DFT results

Within WC, B2 AgCl is found to have an energy difference ΔE vs. the rock salt (B1) structure of 117.6 meV atom⁻¹.
theta-TaN in #187 (uniaxial [1-100] strain of +0.8%) was studied in vdW-DF, where its DOS within ~0.2 eV of EF equals 0.032 states/eV per atom, its strain energy per atom equals 1.166 meV atom⁻¹ and its σ (uniaxial, tension positive) equals 4.179 GPa.
Pb2FeTaO6 (lead iron tantalum oxide) in #25 (-2% (010) biaxial strain) was studied in PET-OMat-S (machine-learned potential) (remark: not the ground state), where its volume equals 13.1 Å3/atom.
Within PET-OMat-S+D3(BJ) (machine-learned potential), an isolated sheet of AlPN2 (+1.6% in-plane biaxial strain) is found to have a strain energy per atom of 9.022 meV atom⁻¹ and an avg. in-plane σ2D (tension > 0) of 4.694 N/m.
ScGaN2 (scandium gallium nitride) in #166 was studied in PET-OMat-S+D3(BJ) (machine-learned potential), where its volume equals 10.4 Å3/atom.
HfW2Si6 (hafnium tungsten silicide) in #12 was studied in LDA (VWN), where its DOS within ~0.2 eV of EF equals 0.223 states/eV per atom.
An isolated sheet of PdTaNbS6 (palladium tantalum niobium sulfide) was studied in r²SCAN+rVV10, where its DOS within ~0.2 eV of EF equals 0.154 states/eV per atom.
rutile TiO2 in #136 (uniaxial [001] strain of -1.2%) was studied in PET-OMAD-S (machine-learned potential), where its strain energy per atom equals 1.749 meV atom⁻¹ and its σ (uniaxial, tension positive) equals -4.471 GPa.